Calculated properties

bare Si(100), with buckled dimers (p(2×2)), one impact of a neutral 25 eV Ar atom, incident along the normal, on a line that passes 1.31 Å from Si 0.7 Å below the top and 0.90 Å from Si 1.4 Å below the top, slab at 0 K, depths below the host's highest atom, negative above it / r2SCAN molecular dynamics (remark: one trajectory, not a mean) / change in potential energy ΔU at t = 1.2 fs: -0.02 eV / change in potential energy ΔU at t = 7.1 fs: 0.10 eV / change in potential energy ΔU at t = 13 fs: 0.76 eV / change in potential energy ΔU at t = 19.1 fs: 3.23 eV / change in potential energy ΔU at t = 25.9 fs: 9.47 eV / change in potential energy ΔU at t = 27.5 fs: 10.47 eV